Computed values

- clean Si(001)-2×1, with its top layer of Ge, reaction Pb (adatom) + Ge (top layer) → Pb (top layer) + Ge (adatom) (an adatom's exchange into the top layer), 2.36 nm² cell: transition-state theory on rev-vdW-DF2//r2SCAN+rVV10 (remark: not checked against measurements; a spin crossing wasn't calculated; a structure isn't fully relaxed; its electronic state is in doubt) log10(k/s⁻¹) at 400 °C 4.6, log10(k/s⁻¹) at 600 °C 6.6, log10(k/s⁻¹) at 800 °C 7.8, log10(k/s⁻¹) at 1000 °C 8.6
- otherwise H-passivated 4H-SiC(000-1) surface with bilayer-high steps, reaction Br* + H* → HBr(g) (recombinative desorption) at two neighbouring atoms of a step's edge (Si-Br and Si-H), 2.62 nm² surface cell: transition-state theory on ωB97M-V//r2SCAN+rVV10 (remark: r2SCAN+rVV10 missed its lab check on barriers; a spin crossing wasn't calculated; the products lie above the transition state; the saddle may be that of another motion) log10(k/s⁻¹) at 1100 °C -0.7, log10(k/s⁻¹) at 1350 °C 1.7, log10(k/s⁻¹) at 1600 °C 3.6
- Si(001)-(2×1):Cl surface, apart from the reacting sites, reaction AsH3(g) → AsH2* + H* (dissociative adsorption) at the two atoms of one dimer (bare Si and bare Si), 2.36 nm² surface cell: transition-state theory on HSE06-D3(BJ)//r2SCAN+rVV10 (remark: r2SCAN+rVV10 missed its lab check on barriers) log10(k/s⁻¹) from the adsorbed state at 400 °C 8.8, log10(k/s⁻¹) from the adsorbed state at 600 °C 9.7, log10(k/s⁻¹) from the adsorbed state at 800 °C 10.2, log10(k/s⁻¹) from the adsorbed state at 1000 °C 10.6
- α-cristobalite SiO2(101) with 4.9 single silanols per nm², reaction La-O-H* + Hf(NMe2)4 → La-O-Hf(NMe2)3* + HNMe2 (next cycle's ligand exchange; following O-H* + LaCp3 → O-La(C5H5)2* + CpH and then O-La(C5H5)2* + H2O → O-La(C5H5)(OH)* + CpH and then O-La(C5H5)(OH)* + H2O → O-La(OH)2* + CpH; the grafted La is bonded to two O and two OH of the surface), 1.63 nm² cell: transition-state theory on r2SCAN+rVV10 (remark: this method missed its lab check on barriers; a barrierless path may exist; a lower path may exist; other bonds change too) log10(k/s⁻¹) from the adsorbed state at 100 °C 2.7, log10(k/s⁻¹) from the adsorbed state at 200 °C 4.8, log10(k/s⁻¹) from the adsorbed state at 300 °C 6.2, log10(k/s⁻¹) from the adsorbed state at 400 °C 7.1
- hydroxylated HfO2 (monoclinic) (-111), 2.3 terminal + 2.3 bridging OH/nm^2, reaction O-H* + Si(OEt)4 → O-Si(OEt)3* + EtOH (first ligand exchange), 1.31 nm² surface cell: transition-state theory on ωB97M-V//r2SCAN+rVV10 (remark: r2SCAN+rVV10 missed its lab check on barriers; the products lie above the transition state) log10(k/s⁻¹) from the adsorbed state at 100 °C 4.8, log10(k/s⁻¹) from the adsorbed state at 200 °C 6.5, log10(k/s⁻¹) from the adsorbed state at 300 °C 7.6, log10(k/s⁻¹) from the adsorbed state at 400 °C 8.3
- β-Si3N4(0001) with 6.0 surface NH2 and 6.0 surface NH species per square nanometre, reaction N-H* + SiMe2(NMe2)2 → N-SiMe(NMe2)2* + CH4 (first ligand exchange), 1.50 nm² surface cell: transition-state theory on ωB97M-V//r2SCAN+rVV10 (remark: r2SCAN+rVV10 missed its lab check on barriers) log10(k/s⁻¹) from the adsorbed state at 100 °C -23.5, log10(k/s⁻¹) from the adsorbed state at 200 °C -16.0, log10(k/s⁻¹) from the adsorbed state at 300 °C -11.2, log10(k/s⁻¹) from the adsorbed state at 400 °C -7.8
- otherwise H-covered Si(001)-2×1, with one Ge atom just under the site, reaction Cl* + H* → HCl(g) (recombinative desorption) at neighbouring atoms of two dimers in one row (Si-Cl and Si-H), 2.36 nm² cell: transition-state theory on rev-vdW-DF2//r2SCAN+rVV10 (remark: r2SCAN+rVV10 missed its lab check on barriers; the products lie above the transition state) log10(k/s⁻¹) at 400 °C -6.4, log10(k/s⁻¹) at 600 °C -1.7, log10(k/s⁻¹) at 800 °C 1.2, log10(k/s⁻¹) at 1000 °C 3.2
- fluorinated ZnO(10-10) in the wurtzite structure, 11.9×10¹⁴ F/cm², ligand transfer F* + Ga(CH3)3 → CH3* + GaF(CH3)2, which hands CH3 to a top Zn atom (originally bonded to 4 F and 1 O), 1.34 nm² surface cell: transition-state theory on r2SCAN+rVV10 (remark: this method missed its lab check on barriers; a higher saddle may lie on the way; a lower path may exist; the barrier may be largely the molecule's release from another site; the products lie above the transition state; the surface is metastable, as it has a lower form) log10(k/s⁻¹) from the adsorbed state at 150 °C 9.1, log10(k/s⁻¹) from the adsorbed state at 250 °C 9.7, log10(k/s⁻¹) from the adsorbed state at 350 °C 10.1
- Nb(110) with 0.8 Cl per nm² on its terrace, etch step *Nb + *Cl → NbCl(g) (the Nb is an adatom, and takes Cl from the terrace), 1.23 nm² cell: transition-state theory on r2SCAN+rVV10 (remark: not checked against measurements; the products lie above the transition state; the saddle may be that of another motion) log10(k/s⁻¹) for barrier crossing at 25 °C 5.0, log10(k/s⁻¹) for barrier crossing at 250 °C 8.3, log10(k/s⁻¹) for barrier crossing at 600 °C 10.0
- hydroxyl-terminated α-Al2O3(0001), 15.3 bridging OH per nm², reaction O-H* + SiPh(OMe)3 → O-SiPh(OMe)2* + MeOH (first ligand exchange), 1.37 nm² surface cell: transition-state theory on HSE06-D3(BJ)//r2SCAN+rVV10 (remark: r2SCAN+rVV10 missed its lab check on barriers; a higher saddle may lie on the way) log10(k/s⁻¹) from the adsorbed state at 100 °C -4.4, log10(k/s⁻¹) from the adsorbed state at 200 °C -0.9, log10(k/s⁻¹) from the adsorbed state at 300 °C 1.4, log10(k/s⁻¹) from the adsorbed state at 400 °C 3.0
- clean As-terminated Si(001)-(2×1), reaction N (adatom) + As (top layer) → N (top layer) + As (adatom) (an adatom's exchange into the top layer), 2.36 nm² surface cell: transition-state theory on r2SCAN+rVV10 (remark: not checked against measurements) log10(k/s⁻¹) from an intermediate at 400 °C 8.1, log10(k/s⁻¹) from an intermediate at 600 °C 9.2, log10(k/s⁻¹) from an intermediate at 800 °C 9.8, log10(k/s⁻¹) from an intermediate at 1000 °C 10.3
- AlN(10-10) with Al-OH and N-H surface groups, one on each top Al and N atom, reaction O-H* + HfCl4 → O-HfCl3* + HCl (first ligand exchange), 0.93 nm² surface cell: transition-state theory on RPBE//r2SCAN+rVV10 (remark: r2SCAN+rVV10 missed its lab check on barriers; a lower path may exist) log10(k/s⁻¹) from the adsorbed state at 100 °C 0.4, log10(k/s⁻¹) from the adsorbed state at 200 °C 3.0, log10(k/s⁻¹) from the adsorbed state at 300 °C 4.7, log10(k/s⁻¹) from the adsorbed state at 400 °C 5.9
- GaN(10-10) with Ga-NH2 and N-H surface groups, one on each top Ga and N atom, reaction N-H* + N-GaMe2* → (N)2GaMe* + CH4 (later ligand exchange; following N-H* + GaMe3 → N-GaMe2* + CH4; the grafted Ga is bonded to one N and one NH2 of the surface), 0.99 nm² surface cell: transition-state theory on rev-vdW-DF2//r2SCAN+rVV10 (remark: r2SCAN+rVV10 missed its lab check on barriers; a lower path may exist) log10(k/s⁻¹) at 100 °C -8.6, log10(k/s⁻¹) at 200 °C -4.1, log10(k/s⁻¹) at 300 °C -1.2, log10(k/s⁻¹) at 400 °C 0.9
- otherwise H-covered Si(001)-2×1, with one As atom in the nearest like top site that isn't bonded to the site, reaction Cl* + H* → HCl(g) (recombinative desorption) at neighbouring atoms of two dimers in one row (Si-Cl and Si-H), no H on As, 2.36 nm² cell: transition-state theory on HSE06-D3(BJ)//r2SCAN+rVV10 (remark: r2SCAN+rVV10 missed its lab check on barriers; the products lie above the transition state) log10(k/s⁻¹) at 400 °C -7.9, log10(k/s⁻¹) at 600 °C -2.9, log10(k/s⁻¹) at 800 °C 0.3, log10(k/s⁻¹) at 1000 °C 2.4
- amorphous InGaZnO4 surface with an OH density of 6.9 nm⁻², reaction O-In(NMe2)2* + H2O → O-In(NMe2)(OH)* + HNMe2 (co-reactant's ligand exchange; following O-H* + In(NMe2)3 → O-In(NMe2)2* + HNMe2; the grafted In is bonded to one O and one OH of the surface), 1.16 nm² surface cell: transition-state theory on rev-vdW-DF2//r2SCAN+rVV10 (remark: r2SCAN+rVV10 missed its lab check on barriers; a barrierless path may exist; one patch of a glass that a learned potential made; the products lie above the transition state) log10(k/s⁻¹) from the adsorbed state at 100 °C 9.6, log10(k/s⁻¹) from the adsorbed state at 200 °C 10.3, log10(k/s⁻¹) from the adsorbed state at 300 °C 10.7, log10(k/s⁻¹) from the adsorbed state at 400 °C 11.0
- Rh(111) bearing 1.0 terrace Cl per nm², etch step *RhCl + *Cl → RhCl2(g) (the Rh is an adatom, and takes Cl from the terrace), 0.99 nm² surface cell: transition-state theory on RPBE//r2SCAN+rVV10 (remark: not checked against measurements; a higher saddle may lie on the way; its electronic state is in doubt; r2SCAN+rVV10's magnetism here may be an artefact; the products lie above the transition state) log10(k/s⁻¹) for barrier crossing at 25 °C 11.8